According to DFT (LDA), Pd substituting for In in D019 Ti3In [P63/mmc] (1 in 6) (remark: doubtful: it includes the strain energy of another functional's geometry) has a substitution energy of 0.27 eV.
At the HSEsol level, Cs2HfF4Cl2 [C2/m] shows a computed widest gap near the Fermi level of 7.197 eV and a computed gap between filled and empty levels of 7.197 eV.
At the v2-sregTM level, the IrZn2Ge(0001) surface [P63/mmc] (slab thickness = 12.3 Å) shows a work function of 3.89 eV.
At the HSE12s level, Pd substituting for Al in wurtzite AlN [P63mc] (1 in 36) shows a computed widest gap near the Fermi level of 2.424 eV, a computed gap between filled and empty levels of 2.174 eV, a net spin moment of the cell of 3 μB and a largest spin moment on one atom of 1.405 μB. Experimentally, undoped AlN (2H, P63mc) has a band gap of 6.2 eV (300 K).
At the PBEsol+D3 level, the SnSeTe(110) surface [Pnma] (slab thickness = 7.8 Å) (remark: doubtful: it includes the strain energy of another functional's geometry) shows a surface energy of 0.47 J/m².
According to B3PW91, silver on the gold site in Cs4AuH3 [Pmmm] (site fraction 1/4) has a computed widest gap near the Fermi level of 2.468 eV and a computed gap between filled and empty levels of 2.468 eV.
At the DFT-PBEsol level, Fe substituting for Ru (next to 7 Ru and 6 Si) in Ru5Si3 [Pbam] (1 in 20) shows a density of states within about 0.4 eV of the Fermi level of 0.787 states/eV per atom, a spin polarisation near the Fermi level of -6.89 %, a net spin moment of the cell of 1.467 μB and a largest spin moment on one atom of 1.260 μB.
According to HSE06@PBE, the (001) surface of GeSiO4 [P21/c] (4.7 Å film) has a computed band gap of 6.26 eV.
According to WC, LaBi2Sc3O9 [Cm] (remark: doubtful: it includes the strain energy of another functional's geometry) has an energy of formation of -2.68 eV per atom.
At the PBEsol+DMFT level, RhCo8 [I4/mmm] shows a largest lasting moment of a d shell in the paramagnet of 0.697 μB, a largest instantaneous moment of a d shell of 1.611 μB and a mass enhancement of the quasiparticles of 2.062.
According to DFT-PBEsol, the Hf2InB2(110) surface [Cmmm] (slab thickness = 6.1 Å) has a density of states within about 0.2 eV of the Fermi level of 0.496 states/eV per atom.
According to DFT (r2SCAN), a 2D slab of HfTaS2TeSe has a density of states within about 0.4 eV of the Fermi level of 0.370 states/eV per atom and an energy of mixing from HfTaS2Se2 and HfTaS2Te2 as such sheets of 0.766 meV/atom.
According to DD-r2SCANH, a neutral chlorine monovacancy (4-fold site) in Sr4OCl6 [P63mc] (cell size N_atoms = 44) has a computed widest gap near the Fermi level of 4.511 eV, a computed gap between filled and empty levels of 2.490 eV, a net spin moment of the cell of 1 μB and a largest spin moment on one atom of 0.022 μB.
According to DFT (r2SCAN), the ordered Ta2Ga0.5Al0.5C(11-20) surface [P-6m2] (slab thickness = 4.6 Å) has a density of states within about 0.2 eV of the Fermi level of 0.325 states/eV per atom.
According to PBEsol+SOC, a neutral Mn vacancy in Ca2MnSnSe4 [P2/m] (32-atom cell) (remark: doubtful: the moment doesn't fit the electron count, so bands are partly filled on this k-mesh) has a net spin moment of the cell of 13.31 μB, a largest spin moment on one atom of 4.312 μB and a largest orbital moment on one atom, in size of 0.022 μB.
According to DFT (r2SCAN), the LaMn6Sn4Ge2(10-11) surface [P6/mmm] (slab thickness = 8.1 Å) (remark: doubtful) has a work function of 4.35 eV.
According to DFT (r2SCAN), Ag2Zn2Sn [P4/mbm] has an energy of formation of 0.10 eV per atom.
At the HSE06+D3 level, a sheet of Hf2ZrS4Se2 [Cm] (2 layers) shows a cleavage energy of 0.25 J/m².
According to DFT-PBEsol, awaruite (Ni3Fe) has a lattice constant a of 3.489 Å. In the lab, it shows a = 3.552 Å (ordered Cu3Au type).
At the hybrid DFT (HSE06) level, palladium on the rhodium site in Ir4Rh [C2/m] (site fraction 1/6) shows a density of states within about 0.4 eV of the Fermi level of 0.776 states/eV per atom.
According to TASK, BaAuZn2Si [I4mm] has a computed band gap of 0.00 eV.
At the DFT (r2SCAN) level, the (001) surface of MnFe3Ni2 [C2/m] (10.4 Å film) (remark: doubtful: it includes the strain energy of another functional's geometry) shows a surface energy of 1.90 J/m².
At the r2SCAN50 level, RbKZrCl6 [I-4] shows a computed band gap of 8.15 eV.
At the DFT (r2SCAN) level, CoNi3Al4 [P4/mmm] shows a lattice constant a of 5.692 Å and a lattice constant c of 2.891 Å.